monoclinic H4MnO2BrCl (Cm, #8)
functional: revTPSS
remark: not the ground state; doubtful: it includes the strain energy of another functional's geometry
excess enthalpy over a mechanical mixture of C2/m H4MnO2Cl2 and C2/m H4MnO2Br2: 2.583 meV/atom